Simulation summary

Task: estimate the r2SCAN meta-GGA result for Ir5Ta2Si [I4/mmm, #139].
Answer: volume per atom 15.0 Å3/atom

Task: estimate the r2SCAN meta-GGA result for Sc2Mg2O5 [P-1, #2].
Answer: volume per atom 11.2 Å3/atom